Simulation summary

optB88-vdW//r2SCAN+rVV10 predicts that the reaction Ru(CO)3(tmm·H)* + H2 → RuH(CO)3* + tmm·H2 on TiN(111), with a full layer of O in the places of the next N, and H on one O in three, carrying the product of O-H* + Ru(tmm)(CO)3 → O-Ru(CO)3(tmm·H)* (0.93 nm² cell) (remark: not checked against measurements; the precursor's own reaction is doubtful; the reference surface relaxed to a lower form) has a reaction energy from the separated reactants to the separated products of 1.08 eV and an overall energy change from isolated reactants to isolated products (with annealing of the surface) of 0.06 eV.
ωB97M-V//r2SCAN+rVV10 gives the reaction O-H* + Cu(dmap)2 → O-Cu(dmap)* + Hdmap (Cu(dmap)2 = bis(1-dimethylamino-2-propoxo)copper) at a full inhibitor layer of (dimethylamino)trimethylsilane (bound by SiMe3(NMe2) + H* → SiC3H9* + C2H7N; 2.8 per nm²), less one molecule per cell, on amorphous SiO₂ surface bearing 4.1 OH groups per nm² (surface cell area 1.45 nm²) (remark: not checked against measurements; one patch of a glass that a learned potential made; the slab has a lower form) a reaction energy from the separated reactants to the separated products of 0.24 eV.
optB88-vdW//r2SCAN+rVV10 gives the reaction Ru(dmbd)(CO)3 → Ru(dmbd)(CO)2* + CO (Ru(dmbd)(CO)3 = tricarbonyl(2,3-dimethylbutadiene)ruthenium) on amorphous HfO₂ with no terminating surface groups (surface cell area 1.19 nm²) (remark: not checked against measurements; one patch of a glass that a learned potential made) a reaction energy before product desorption, relative to the separated reactants of -0.31 eV, a reaction energy from the separated reactants to the separated products of -0.23 eV and a desorption energy of the gaseous by-product of 0.09 eV.
optB88-vdW//r2SCAN+rVV10 gives the reaction [C12H28NSi]* + HfCl4 → Cl* + [C12H28NSi]HfCl3* at a full inhibitor layer of (dimethylamino)dimethyl(octyl)silane (bound by SiMe2(nOct)(NMe2) → SiC12H28N* + ½ H2; 1.9 per nm²), less one molecule per cell, on bare Ru(0001) (1.57 nm² cell) (remark: not checked against measurements; the reference layer relaxed to a lower form) a reaction energy before product desorption, relative to the separated reactants of -0.33 eV.